Simulation summary

Within r2SCAN meta-GGA, pyrite-type plumbic oxide (Pa-3, #205) is found to have a shortest Pb–O bond length of 2.19 angstrom.

Within r2SCAN meta-GGA, brookite titanium(IV) oxide (Pbca, #61) is found to have a shortest Ti–O bond length of 1.86 angstrom.